Relaxed structures from a DFT study of a Si dangling bond (backed by two Si and one O) near the interface of HfSiO4 on Si(001)

They can include metastable forms and reference structures, such as a clean host or a free molecule. Learned potentials proposed many of the starting structures, and made any amorphous part.

A reaction's end (FH4Hf19O88Si123, net moment 1 μB), relaxed in r2SCAN:
235
Lattice="10.8885 0 0 0 10.8885 0 -1.2979 0.0441 32.6726" pbc="T T T"
O 9.251 1.438 0.137
O 1.213 3.946 0.062
O 3.598 6.824 0.068
Si 4.831 5.781 0.431
Si 5.632 10.253 0.438
Si 0.256 5.231 0.453
Si 8.109 2.509 0.628
Si 7.439 8.659 0.618
Si 10.355 0.356 0.685
Si 2.288 2.892 0.745
Si 2.555 7.934 0.718
Si 9.334 4.189 1.729
Si 6.487 1.246 1.762
Si 6.458 6.881 1.788
Si 3.848 9.538 1.848
Si 3.853 4.159 1.9
Si 9.196 9.577 1.879
Si 1.048 1.42 2.04
Si 1.11 6.735 2.056
Si 5.199 2.694 3.148
Si 7.895 5.498 3.086
Si 2.475 0.005 3.227
Si 10.566 8.182 3.22
Si 7.863 0.034 3.276
Si 10.587 2.853 3.287
Si 5.131 8.159 3.276
Si 2.513 5.437 3.382
Si 6.571 4.095 4.497
Si 3.815 1.393 4.575
Si 9.232 1.432 4.601
Si 9.199 6.825 4.564
Si 1.089 9.533 4.569
Si 6.507 9.54 4.617
Si 1.088 4.109 4.682
Si 3.831 6.835 4.695
Si 10.623 0.04 5.919
Si 5.226 5.436 5.943
Si 5.154 0.032 5.958
Si 2.453 2.718 5.981
Si 7.886 2.777 5.954
Si 10.584 5.497 5.959
Si 2.432 8.204 5.987
Si 7.871 8.176 5.964
Si 1.086 1.365 7.34
Si 6.526 1.4 7.302
Si 3.831 4.101 7.302
Si 9.249 4.122 7.335
Si 1.061 6.843 7.321
Si 6.54 6.806 7.349
Si 3.798 9.568 7.343
Si 9.258 9.559 7.281
Si 7.893 0.024 8.641
Si 2.45 5.472 8.642
Si 2.443 0.024 8.72
Si -0.276 2.748 8.687
Si 5.179 2.752 8.672
Si 7.902 5.464 8.723
Si -0.286 8.209 8.669
Si 5.162 8.185 8.691
Si 3.835 1.404 10.043
Si 9.227 1.376 10.028
Si 1.114 4.119 10.028
Si 3.778 6.823 10.042
Si 6.553 9.556 10.033
Si 6.522 4.094 10.067
Si 9.265 6.854 10.053
Si 1.068 9.535 10.058
Si 5.2 0.04 11.393
Si 7.864 2.704 11.423
Si 2.496 2.78 11.394
Si -0.241 5.493 11.385
Si 5.148 5.472 11.4
Si 2.424 8.175 11.428
Si 7.899 8.2 11.422
Si -0.308 10.901 11.383
Si 1.105 1.381 12.652
Si 9.261 4.112 12.677
Si 3.829 9.565 12.718
Si 3.839 4.124 12.824
Si 1.079 6.821 12.835
Si 6.499 6.838 12.751
Si 9.243 9.567 12.809
Si 6.516 1.354 12.857
Si 2.447 0.047 14.026
Si -0.231 2.743 13.965
Si 7.86 5.415 14.031
Si 5.166 8.245 14.121
Si 5.169 2.747 14.231
Si 2.481 5.482 14.201
Si -0.31 8.194 14.182
Si 7.872 10.864 14.238
Si 9.339 1.428 15.367
Si 1.073 4.048 15.419
Si 9.097 6.826 15.428
Si 1.161 9.574 15.443
Si 3.698 1.386 15.512
Si 3.875 6.87 15.546
Si 6.614 4.083 15.556
Si 6.515 9.476 15.662
Si -0.488 5.308 16.579
Si -0.062 0.222 16.689
Si 5.63 5.858 16.723
Si 8.347 2.992 16.799
Si 2.757 8.513 16.828
Si 4.916 10.78 16.83
Si 2.082 2.5 16.896
Si 7.309 7.535 16.857
O 9.368 4.217 17.246
O 0.976 1.332 17.418
O 3.861 9.634 17.535
O 0.324 6.19 17.673
F 8.315 10.157 17.958
O 5.371 0.803 18.119
O 8.121 2.124 18.125
H 5.256 5.501 18.114
O 2.107 8.173 18.293
H 8.143 9.307 18.349
O 2.442 3.045 18.379
O 7.642 7.686 18.483
Hf 0.581 7.174 19.31
O 3.148 0.647 19.605
Si 4.785 0.996 19.608
O -0.356 0.444 19.789
O 9.899 8.552 19.773
Hf 8.799 1.72 19.938
Hf 1.518 2.106 19.934
Hf 3.194 9.415 19.883
O 9.785 5.885 19.994
O -0.12 3.264 20.12
O 4.144 7.73 20.126
O 5.081 2.446 20.23
O 7.443 0.439 20.35
O 4.314 5.047 20.257
O 1.922 6.255 20.347
O 1.257 9.234 20.304
Hf 8.227 7.279 20.385
O 8.315 3.638 20.466
Si -0.246 9.851 20.481
O 5.174 10.527 20.484
Si 9.71 4.383 20.71
Si 3.495 6.364 20.755
Si 4.224 3.613 21.003
O 2.684 3.162 21.086
O 7.575 8.995 21.265
Si 6.59 10.369 21.469
O 7.023 6.225 21.644
O 1.369 0.944 21.855
O 3.146 9.753 22.047
O -0.636 9.906 22.046
O 9.319 1.653 22.094
O 9.97 4.738 22.283
O 3.6 6.55 22.338
O 9.273 7.357 22.332
O 4.886 3.874 22.498
O 5.717 9.244 22.617
Si 2.645 0.296 22.692
O 6.903 0.551 22.701
O 3.818 1.348 22.904
Si 8.013 1.668 23.12
Si 9.649 6.033 23.212
Hf 7.324 8.005 23.201
Hf -0.195 0.397 23.294
Hf 6.532 5.029 23.33
Hf 4.105 8.189 23.322
O 7.335 3.113 23.361
O 5.722 6.964 23.9
O 8.234 5.896 24.038
O 2.059 7.999 24.015
O 1.834 10.909 24.084
Hf 4.539 2.677 24.193
O 0.02 6.198 24.185
O 8.908 1.007 24.35
O 7.835 9.139 24.661
Si 1.325 6.825 24.881
O -0.244 10.022 24.941
O 5.646 1.311 25.018
O 5.606 4.377 25.161
O 2.422 5.67 25.21
O 3.958 9.209 25.161
O 2.982 3.116 25.325
Hf 1.731 9.442 25.714
Hf 8.858 10.329 25.79
Si 2.509 4.394 26.206
O 0.952 7.689 26.2
Si 5.897 1.098 26.578
Si 4.517 9.265 26.688
O 7.437 0.688 26.909
O -1.063 1.183 26.947
O 1.052 4.284 26.935
O 5.641 8.158 27.056
O 5.057 10.724 27.081
Hf 5.699 4.42 27.209
O 1.199 10.641 27.205
O 5.611 2.493 27.308
O 3.576 4.612 27.44
O 8.978 9.181 27.399
O 3.15 9.103 27.522
O 7.618 4.715 27.729
Si 0.202 0.783 27.815
O 1.126 2.021 28.394
O 5.183 6.142 28.641
Si 5.795 7.649 28.615
Hf 8.399 1.1 28.672
Hf 0.591 4.099 28.782
O 9.561 3.21 28.884
Si 8.469 8.894 28.898
Si 8.639 4.603 28.98
O 7.381 7.68 28.986
O 3.533 0.848 29.055
O -0.931 5.615 29.055
O -0.594 0.304 29.179
O 5.243 3.808 29.544
O 7.833 10.269 29.459
Si 2.307 1.699 29.574
O 1.614 5.721 29.639
O 4.904 8.567 29.581
Hf 3.674 5.048 29.698
Hf 3.347 9.78 29.66
O 7.168 2.077 29.781
O -1.091 8.512 29.817
O 2.404 3.312 29.892
O 1.613 8.779 29.921
O 7.716 4.557 30.323
Si 6.543 3.403 30.427
Hf 0.172 7.021 30.395
O 1.573 0.674 30.606
Hf 0.193 10.105 30.736
O 3.978 5.392 31.585
O 3.851 10.266 31.559
O -0.951 6.103 31.72
H 6.567 8.299 31.922
O 6.113 3.196 31.962
O -1.042 10.797 32.042
O 0.403 8.429 32.055
H 1.696 2.232 32.328

A reaction's end (FH4Hf19O88Si123, net moment 1 μB), relaxed in r2SCAN:
235
Lattice="10.8885 0 0 0 10.8885 0 -1.2979 0.0441 32.6726" pbc="T T T"
O 9.253 1.438 0.137
O 1.213 3.943 0.057
O 3.602 6.823 0.067
Si 0.259 5.229 0.447
Si 4.835 5.779 0.429
Si 5.635 10.252 0.437
Si 8.111 2.509 0.628
Si 7.442 8.657 0.612
Si 10.357 0.355 0.683
Si 2.29 2.89 0.738
Si 2.558 7.932 0.718
Si 9.337 4.189 1.725
Si 6.489 1.244 1.757
Si 6.462 6.88 1.784
Si 3.851 9.536 1.845
Si 3.854 4.156 1.894
Si 9.198 9.575 1.872
Si 1.052 1.419 2.036
Si 1.113 6.731 2.052
Si 5.2 2.691 3.141
Si 7.899 5.497 3.081
Si 2.477 0.004 3.221
Si 10.568 8.178 3.211
Si 7.864 0.03 3.269
Si 10.59 2.853 3.28
Si 5.135 8.157 3.271
Si 2.515 5.433 3.375
Si 6.572 4.092 4.488
Si 3.817 1.392 4.569
Si 9.233 1.43 4.589
Si 9.203 6.825 4.559
Si 1.09 9.529 4.558
Si 6.509 9.539 4.612
Si 1.091 4.107 4.676
Si 3.832 6.832 4.686
Si 10.621 0.037 5.903
Si 7.887 2.774 5.943
Si 5.226 5.433 5.931
Si 5.156 0.031 5.952
Si 2.454 2.716 5.974
Si 10.589 5.495 5.953
Si 2.433 8.202 5.975
Si 7.873 8.176 5.957
Si 1.082 1.358 7.322
Si 6.528 1.4 7.294
Si 3.833 4.1 7.292
Si 9.249 4.118 7.322
Si 1.067 6.841 7.314
Si 6.54 6.803 7.334
Si 3.798 9.563 7.331
Si 9.259 9.563 7.272
Si 7.894 0.028 8.636
Si 2.46 5.473 8.637
Si 2.438 0.019 8.702
Si -0.276 2.74 8.669
Si 5.182 2.754 8.662
Si 7.899 5.459 8.707
Si -0.285 8.208 8.652
Si 5.165 8.181 8.676
Si 3.83 1.403 10.016
Si 9.225 1.385 10.026
Si 1.113 4.111 10.002
Si 3.799 6.819 10.041
Si 9.258 6.856 10.027
Si 1.072 9.527 10.043
Si 6.55 9.552 10.018
Si 6.522 4.097 10.063
Si -0.251 5.484 11.339
Si 5.189 0.038 11.363
Si 7.858 2.716 11.428
Si 2.504 2.786 11.369
Si 5.171 5.477 11.42
Si 2.434 8.169 11.411
Si 7.893 8.192 11.406
Si -0.308 10.894 11.362
Si 1.111 1.381 12.608
Si 9.249 4.156 12.675
Si 3.836 9.563 12.704
Si 6.488 1.349 12.831
Si 3.845 4.122 12.817
Si 1.08 6.787 12.776
Si 6.524 6.849 12.791
Si 9.238 9.553 12.78
Si -0.233 2.756 13.893
Si 2.46 0.061 13.988
Si 7.889 5.449 14.107
Si -0.293 8.156 14.102
Si 5.156 8.248 14.139
Si 5.17 2.75 14.231
Si 2.463 5.467 14.177
Si 7.835 10.843 14.19
Si 9.28 1.466 15.238
Si 1.167 9.543 15.337
Si 1.067 4.005 15.379
Si 3.683 1.39 15.502
Si 3.83 6.869 15.534
Si 6.609 4.087 15.58
Si 9.223 6.966 15.646
Si 6.501 9.486 15.687
Si -0.138 0.193 16.47
Si -0.435 5.243 16.611
Si 5.548 5.833 16.727
Si 8.35 2.953 16.789
H 9.686 7.922 16.795
Si 2.717 8.529 16.811
Si 4.885 10.79 16.829
Si 2 2.419 16.866
Si 7.196 7.527 16.927
O 9.379 4.163 17.233
O 0.88 1.226 17.256
O 3.823 9.644 17.519
F 9.884 10.282 17.561
O 0.455 5.968 17.757
O 5.335 0.815 18.119
O 8.194 2.025 18.089
H 5.14 5.442 18.098
O 2.031 8.204 18.26
O 2.307 2.933 18.368
O 7.535 7.534 18.529
Hf 0.562 7.14 19.289
O 3.129 0.651 19.635
Si 4.761 1.007 19.616
O 9.901 8.548 19.793
O -0.311 0.474 19.863
Hf 3.173 9.427 19.9
Hf 8.825 1.716 19.951
Hf 1.49 2.106 20.025
O 9.765 5.887 19.995
O 4.127 7.738 20.081
O 5.064 2.46 20.229
O -0.139 3.273 20.156
O 7.493 0.391 20.307
O 4.299 5.056 20.253
O 1.259 9.24 20.331
O 8.293 3.628 20.44
O 1.911 6.286 20.363
Hf 8.22 7.304 20.374
Si -0.245 9.846 20.502
O 5.182 10.548 20.485
Si 9.676 4.393 20.716
Si 3.491 6.384 20.745
Si 4.224 3.632 21.017
O 2.683 3.186 21.115
O 7.584 9 21.287
Si 6.604 10.372 21.451
O 7.029 6.233 21.67
O 1.377 0.96 21.913
O 9.319 1.664 22.109
O 3.154 9.763 22.061
O -0.634 9.908 22.07
O 9.921 4.74 22.29
O 3.621 6.578 22.324
O 9.276 7.37 22.362
O 4.894 3.889 22.504
O 5.721 9.253 22.618
Si 2.658 0.296 22.732
O 6.897 0.581 22.66
O 3.829 1.353 22.927
Si 8.008 1.676 23.126
Si 9.643 6.04 23.227
Hf 7.333 8.012 23.209
Hf -0.196 0.394 23.319
Hf 6.541 5.05 23.337
Hf 4.121 8.198 23.337
O 7.324 3.117 23.378
O 5.726 6.973 23.917
O 2.07 7.995 24.027
O 8.237 5.906 24.07
O 1.844 10.899 24.118
Hf 4.573 2.682 24.202
O 0.039 6.176 24.176
O 8.893 1 24.356
O 7.823 9.151 24.675
Si 1.333 6.816 24.882
O 5.671 1.304 25.024
O -0.246 10.02 24.96
O 5.613 4.387 25.175
O 2.436 5.664 25.212
O 3.964 9.216 25.173
O 3.009 3.113 25.33
Hf 1.734 9.429 25.731
Hf 8.854 10.328 25.804
Si 2.524 4.389 26.207
O 0.951 7.673 26.204
Si 5.904 1.099 26.588
Si 4.525 9.268 26.697
O 7.441 0.686 26.928
O 1.064 4.276 26.932
O -1.058 1.181 26.953
O 5.653 8.166 27.067
O 5.057 10.73 27.092
Hf 5.708 4.424 27.215
O 1.198 10.624 27.227
O 5.617 2.496 27.311
O 3.583 4.612 27.447
O 8.978 9.177 27.41
O 3.157 9.096 27.531
O 7.626 4.717 27.734
Si 0.206 0.778 27.822
O 1.133 2.017 28.395
O 5.188 6.145 28.645
Si 5.8 7.652 28.624
Hf 8.405 1.102 28.684
Hf 0.599 4.097 28.779
O 9.569 3.211 28.889
Si 8.472 8.895 28.909
Si 8.647 4.604 28.985
O 7.384 7.68 29.002
O 3.54 0.847 29.059
O -0.922 5.615 29.054
O -0.591 0.307 29.188
O 5.251 3.811 29.547
O 7.839 10.27 29.473
Si 2.312 1.698 29.576
O 1.621 5.719 29.637
O 4.907 8.569 29.591
Hf 3.679 5.048 29.696
Hf 3.348 9.779 29.662
O 7.173 2.079 29.791
O -1.085 8.512 29.823
O 2.409 3.311 29.893
O 1.617 8.774 29.925
O 7.724 4.559 30.329
Si 6.549 3.408 30.431
Hf 0.18 7.02 30.392
O 1.579 0.67 30.606
Hf 0.198 10.103 30.739
O 3.984 5.392 31.585
O 3.852 10.266 31.56
O -0.946 6.103 31.716
H 6.569 8.297 31.916
O 6.116 3.202 31.966
O -1.039 10.797 32.042
O 0.406 8.428 32.058
H 1.698 2.23 32.322

A reaction's end (FH4Hf19O88Si123, net moment 1 μB), relaxed in HSE06:
235
Lattice="10.8885 0 0 0 10.8885 0 -1.2979 0.0441 32.6726" pbc="T T T"
O 1.197 3.933 0.101
O 3.596 6.813 0.101
O 9.251 1.421 0.165
Si 0.249 5.223 0.477
Si 4.825 5.768 0.45
Si 5.625 10.242 0.465
Si 8.111 2.494 0.641
Si 10.352 0.339 0.71
Si 2.551 7.922 0.737
Si 7.427 8.651 0.651
Si 2.275 2.882 0.771
Si 9.328 4.177 1.746
Si 6.485 1.235 1.775
Si 6.45 6.867 1.809
Si 3.845 4.147 1.918
Si 3.843 9.523 1.87
Si 9.187 9.567 1.904
Si 1.041 1.407 2.065
Si 1.103 6.726 2.074
Si 7.888 5.483 3.1
Si 5.193 2.679 3.16
Si 10.556 8.168 3.237
Si 2.468 10.878 3.244
Si 7.853 0.023 3.293
Si 10.577 2.841 3.302
Si 5.123 8.143 3.292
Si 2.506 5.425 3.395
Si 6.564 4.079 4.506
Si 3.809 1.379 4.585
Si 9.224 1.42 4.613
Si 9.19 6.809 4.576
Si 1.081 9.518 4.58
Si 6.499 9.525 4.628
Si 1.081 4.096 4.693
Si 3.822 6.821 4.708
Si 10.614 0.026 5.923
Si 5.218 5.42 5.947
Si 5.145 0.015 5.966
Si 2.445 2.703 5.986
Si 7.877 2.762 5.962
Si 10.576 5.481 5.967
Si 2.423 8.189 5.995
Si 7.862 8.161 5.97
Si 1.076 1.348 7.339
Si 6.517 1.383 7.305
Si 3.823 4.085 7.302
Si 9.24 4.105 7.339
Si 1.053 6.827 7.325
Si 6.53 6.789 7.35
Si 9.251 9.543 7.281
Si 3.789 9.552 7.347
Si 2.443 5.455 8.639
Si 7.884 10.894 8.639
Si -0.284 2.728 8.685
Si 5.17 2.736 8.668
Si 7.891 5.447 8.72
Si -0.295 8.194 8.666
Si 5.152 8.167 8.689
Si 2.431 10.896 8.718
Si 3.824 1.389 10.033
Si 9.218 1.356 10.023
Si 1.107 4.1 10.019
Si 3.769 6.806 10.039
Si 9.255 6.838 10.043
Si 6.544 9.535 10.027
Si 6.511 4.077 10.062
Si 1.059 9.517 10.054
Si 5.188 0.022 11.373
Si 7.853 2.686 11.411
Si 2.49 2.765 11.384
Si -0.25 5.475 11.363
Si 5.14 5.456 11.394
Si 2.416 8.158 11.42
Si 7.888 8.175 11.413
Si -0.321 10.878 11.377
Si 1.098 1.364 12.631
Si 9.249 4.101 12.652
Si 6.491 6.817 12.747
Si 3.828 9.547 12.702
Si 6.5 1.333 12.834
Si 3.831 4.11 12.817
Si 1.067 6.797 12.814
Si 9.229 9.539 12.799
Si -0.234 2.741 13.929
Si 2.442 0.03 13.998
Si 7.856 5.391 14.022
Si 5.169 8.237 14.111
Si 5.165 2.728 14.213
Si 2.469 5.471 14.185
Si -0.327 8.153 14.164
Si 7.843 10.833 14.21
Si 9.327 1.408 15.295
Si 1.056 4.039 15.398
Si 9.078 6.799 15.431
Si 1.159 9.537 15.392
Si 3.682 1.378 15.484
Si 6.61 4.06 15.545
Si 3.871 6.862 15.517
Si 6.506 9.463 15.675
Si -0.08 0.187 16.605
Si -0.506 5.277 16.578
Si 5.625 5.851 16.685
Si 8.355 2.948 16.767
Si 2.753 8.509 16.803
Si 4.892 10.779 16.808
Si 2.05 2.472 16.857
Si 7.307 7.524 16.875
O 9.374 4.152 17.244
O 0.96 1.285 17.313
O 3.834 9.646 17.52
F 7.96 10.469 17.648
O 0.304 6.155 17.674
H 7.925 0.538 17.798
O 5.341 0.821 18.094
O 8.154 2.018 18.091
H 5.224 5.478 18.063
O 2.381 3.007 18.349
O 2.096 8.175 18.261
O 7.617 7.5 18.488
Hf 0.586 7.178 19.283
O 3.157 0.671 19.617
Si 4.787 1.021 19.595
O 9.915 8.571 19.748
O -0.347 0.471 19.786
Hf 3.198 9.435 19.861
Hf 8.848 1.768 20.002
Hf 1.542 2.137 19.967
O 9.817 5.915 20.009
O 4.146 7.755 20.09
O 5.09 2.475 20.206
O -0.113 3.279 20.159
O 7.487 0.476 20.347
O 4.336 5.077 20.251
O 1.94 6.278 20.323
Hf 8.238 7.322 20.347
O 1.268 9.262 20.276
O 8.338 3.681 20.431
Si -0.237 9.866 20.459
O 5.204 10.565 20.467
Si 9.728 4.426 20.719
Si 3.508 6.395 20.733
Si 4.255 3.647 20.997
O 2.715 3.2 21.083
O 7.59 9.025 21.255
Si 6.613 10.394 21.451
O 7.055 6.259 21.662
O 1.382 0.972 21.866
O 3.161 9.78 22.034
O -0.616 9.934 22.023
O 9.324 1.682 22.11
O 9.958 4.762 22.293
O 3.617 6.6 22.311
O 9.289 7.39 22.346
O 4.915 3.894 22.489
O 5.733 9.268 22.602
Si 2.658 0.314 22.693
O 6.92 0.57 22.688
O 3.819 1.372 22.92
Si 8.017 1.682 23.138
Si 9.657 6.066 23.217
Hf 7.344 8.028 23.182
Hf -0.182 0.398 23.299
Hf 6.556 5.063 23.327
Hf 4.126 8.216 23.322
O 7.342 3.125 23.37
O 5.737 6.986 23.886
O 2.086 8.002 24.029
O 8.25 5.921 24.051
O 1.838 10.91 24.075
Hf 4.563 2.703 24.193
O 0.041 6.208 24.175
O 8.922 1.011 24.351
O 7.853 9.146 24.66
Si 1.337 6.833 24.885
O -0.238 10.033 24.937
O 5.661 1.333 25.021
O 5.622 4.398 25.162
O 2.424 5.676 25.228
O 3.962 9.224 25.173
O 3.007 3.136 25.325
Hf 1.738 9.448 25.715
Hf 8.863 10.327 25.797
Si 2.522 4.399 26.215
O 0.954 7.7 26.194
Si 5.907 1.112 26.578
Si 4.514 9.288 26.7
O 7.439 0.681 26.913
O 1.073 4.272 26.946
O -1.067 1.18 26.966
O 5.631 8.178 27.073
O 5.053 10.749 27.078
Hf 5.71 4.434 27.212
O 1.193 10.654 27.194
O 5.636 2.508 27.306
O 3.59 4.616 27.448
O 8.981 9.185 27.411
O 3.147 9.128 27.53
O 7.626 4.724 27.741
Si 0.201 0.78 27.828
O 1.121 2.015 28.414
O 5.181 6.149 28.646
Si 5.786 7.658 28.625
Hf 8.402 1.098 28.678
Hf 0.593 4.095 28.788
O 9.563 3.208 28.886
Si 8.47 8.896 28.906
Si 8.642 4.596 28.989
O 7.371 7.694 28.992
O 3.525 0.845 29.085
O -0.927 5.603 29.072
O -0.593 0.298 29.189
O 7.842 10.27 29.47
Si 2.297 1.694 29.594
O 5.253 3.817 29.56
O 4.892 8.565 29.595
Hf 3.677 5.041 29.713
O 1.61 5.713 29.653
Hf 3.342 9.781 29.69
O 7.173 2.078 29.784
O -1.095 8.503 29.829
O 2.401 3.308 29.897
O 1.606 8.786 29.937
O 7.723 4.549 30.332
Si 6.551 3.398 30.436
Hf 0.165 7.01 30.413
O 1.564 0.671 30.622
Hf 0.183 10.098 30.753
O 3.964 5.383 31.603
O 3.846 10.257 31.588
O -0.945 6.089 31.743
O 6.128 3.183 31.971
H 6.557 8.293 31.957
O 0.41 8.415 32.066
O -1.042 10.776 32.074
H 1.672 2.227 32.345

A reaction's end (FH4Hf19O88Si123, net moment 1 μB), relaxed in HSE06:
235
Lattice="10.8885 0 0 0 10.8885 0 -1.2979 0.0441 32.6726" pbc="T T T"
O 1.205 3.934 0.091
O 3.604 6.814 0.1
O 9.255 1.423 0.161
Si 4.832 5.768 0.448
Si 0.255 5.221 0.471
Si 5.632 10.243 0.458
Si 8.115 2.495 0.64
Si 7.434 8.651 0.64
Si 10.355 0.341 0.708
Si 2.557 7.921 0.734
Si 2.282 2.883 0.761
Si 9.336 4.177 1.739
Si 6.49 1.233 1.77
Si 6.459 6.868 1.8
Si 3.852 4.146 1.91
Si 3.851 9.523 1.862
Si 9.192 9.566 1.895
Si 1.048 1.409 2.056
Si 1.11 6.723 2.069
Si 5.2 2.679 3.15
Si 7.897 5.484 3.089
Si 10.564 8.168 3.225
Si 2.477 10.88 3.232
Si 7.86 0.022 3.284
Si 10.586 2.843 3.293
Si 5.132 8.143 3.281
Si 2.514 5.424 3.388
Si 6.573 4.079 4.492
Si 3.817 1.379 4.573
Si 9.232 1.419 4.598
Si 9.199 6.81 4.564
Si 1.09 9.518 4.564
Si 6.506 9.524 4.618
Si 1.089 4.096 4.684
Si 3.832 6.822 4.695
Si 10.623 0.025 5.904
Si 7.886 2.763 5.946
Si 5.228 5.42 5.93
Si 5.153 0.015 5.951
Si 2.453 2.702 5.974
Si 10.584 5.483 5.954
Si 2.432 8.191 5.978
Si 7.87 8.159 5.957
Si 1.082 1.346 7.321
Si 6.528 1.382 7.285
Si 3.834 4.086 7.283
Si 9.249 4.105 7.322
Si 1.064 6.83 7.307
Si 6.54 6.787 7.334
Si 9.262 9.544 7.261
Si 3.796 9.553 7.332
Si 5.181 2.735 8.645
Si 2.454 5.457 8.617
Si -0.285 8.195 8.646
Si 7.898 10.896 8.616
Si -0.276 2.727 8.665
Si 7.901 5.444 8.704
Si 5.162 8.167 8.668
Si 2.435 10.897 8.7
Si 3.829 1.394 10.005
Si 9.226 1.359 10.005
Si 1.119 4.099 9.992
Si 6.523 4.069 10.042
Si 3.782 6.806 10.017
Si 9.268 6.838 10.019
Si 1.063 9.52 10.037
Si 6.56 9.536 9.997
Si 5.201 0.028 11.329
Si -0.24 5.468 11.333
Si 7.86 2.68 11.4
Si 2.505 2.776 11.361
Si 5.148 5.448 11.368
Si 2.421 8.151 11.394
Si 7.903 8.178 11.385
Si -0.314 10.886 11.36
Si 1.114 1.375 12.603
Si 9.266 4.099 12.632
Si 6.522 6.799 12.711
Si 3.849 9.553 12.653
Si 6.483 1.332 12.811
Si 3.844 4.118 12.805
Si 1.079 6.78 12.784
Si 9.233 9.541 12.776
Si 2.483 0.041 13.946
Si -0.208 2.758 13.909
Si 7.873 5.385 14.009
Si 5.142 8.174 14.023
Si -0.311 8.143 14.114
Si 5.167 2.736 14.206
Si 2.488 5.48 14.178
Si 7.831 10.84 14.169
Si 9.296 1.444 15.228
Si 1.21 9.519 15.294
Si 1.075 4.048 15.394
Si 9.086 6.817 15.398
Si 3.684 1.377 15.469
Si 6.624 4.059 15.538
Si 3.884 6.886 15.526
Si 6.85 9.745 16.091
Si -0.085 0.161 16.421
Si -0.491 5.308 16.551
Si 5.634 5.854 16.673
Si 2.006 2.426 16.845
Si 8.375 2.954 16.769
Si 2.761 8.548 16.803
Si 4.902 10.833 16.847
Si 7.326 7.506 16.886
H 7.732 10.386 17.128
O 0.904 1.222 17.187
O 9.383 4.188 17.191
O 3.841 9.677 17.516
F 10.081 10.153 17.54
O 0.293 6.19 17.66
H 5.225 5.481 18.049
O 5.265 0.911 18.128
O 8.228 2.07 18.097
O 2.075 8.221 18.247
O 2.288 2.915 18.358
O 7.649 7.456 18.495
Hf 0.573 7.195 19.283
Si 4.747 1.044 19.642
O 3.123 0.675 19.681
O 9.907 8.566 19.809
O -0.314 0.493 19.863
Hf 3.188 9.445 19.889
Hf 8.828 1.746 19.964
Hf 1.505 2.135 20.05
O 9.817 5.904 20.027
O 4.144 7.762 20.072
O -0.13 3.285 20.182
O 7.498 0.413 20.312
O 5.067 2.482 20.272
O 4.332 5.082 20.264
O 1.941 6.287 20.292
O 1.262 9.249 20.301
Hf 8.243 7.3 20.373
O 8.317 3.661 20.458
Si -0.237 9.869 20.501
O 5.19 10.568 20.472
Si 9.701 4.414 20.743
Si 3.502 6.408 20.722
Si 4.234 3.667 21.038
O 2.692 3.232 21.119
O 7.575 9 21.267
Si 6.612 10.381 21.44
O 7.053 6.242 21.683
O 1.378 0.987 21.925
O 9.316 1.673 22.122
O 3.15 9.785 22.059
O -0.609 9.925 22.067
O 9.933 4.755 22.317
O 3.591 6.623 22.299
O 9.277 7.383 22.372
O 4.89 3.918 22.527
O 5.721 9.262 22.608
Si 2.656 0.314 22.735
O 6.907 0.573 22.663
O 3.818 1.373 22.945
Si 8.006 1.675 23.135
Si 9.645 6.06 23.242
Hf 7.328 8.023 23.196
Hf -0.196 0.407 23.327
Hf 6.556 5.056 23.347
Hf 4.118 8.214 23.337
O 7.314 3.111 23.383
O 5.72 6.978 23.895
O 2.077 7.999 24.049
O 8.241 5.918 24.082
O 1.837 10.906 24.114
Hf 4.573 2.699 24.216
O 0.035 6.199 24.194
O 8.893 1.002 24.363
O 7.836 9.141 24.674
Si 1.33 6.827 24.902
O 5.665 1.316 25.035
O -0.248 10.038 24.965
O 5.624 4.396 25.185
O 2.423 5.672 25.237
O 3.958 9.223 25.186
O 3.013 3.131 25.343
Hf 1.729 9.441 25.736
Hf 8.847 10.324 25.808
Si 2.522 4.396 26.225
O 0.946 7.69 26.213
Si 5.902 1.104 26.594
Si 4.513 9.281 26.71
O 7.434 0.679 26.933
O -1.07 1.177 26.975
O 1.071 4.268 26.953
O 5.631 8.172 27.083
O 5.051 10.74 27.096
Hf 5.71 4.429 27.228
O 1.19 10.641 27.225
O 5.626 2.502 27.316
O 8.971 9.184 27.424
O 3.586 4.617 27.461
O 3.147 9.118 27.542
Si 0.197 0.777 27.838
O 7.626 4.719 27.751
O 1.119 2.013 28.418
Si 5.785 7.656 28.636
Hf 8.4 1.096 28.692
O 5.181 6.147 28.657
Hf 0.592 4.092 28.794
O 9.563 3.207 28.898
Si 8.465 8.896 28.919
Si 8.643 4.596 28.998
O 7.368 7.692 29.008
O 3.527 0.846 29.084
O -0.926 5.603 29.075
O -0.597 0.302 29.202
O 7.84 10.269 29.488
Si 2.299 1.693 29.594
O 5.253 3.816 29.564
O 4.889 8.564 29.603
Hf 3.675 5.04 29.715
O 1.611 5.71 29.657
Hf 3.339 9.782 29.687
O 7.171 2.08 29.795
O -1.096 8.504 29.835
O 2.4 3.305 29.902
O 1.605 8.779 29.94
O 7.723 4.551 30.341
Si 6.551 3.401 30.443
Hf 0.167 7.01 30.41
O 1.57 0.663 30.621
Hf 0.185 10.094 30.754
O 3.971 5.381 31.603
O 3.85 10.261 31.585
O -0.945 6.091 31.741
H 6.565 8.294 31.946
O 6.125 3.187 31.977
O 0.411 8.413 32.069
O -1.037 10.775 32.075
H 1.68 2.226 32.337
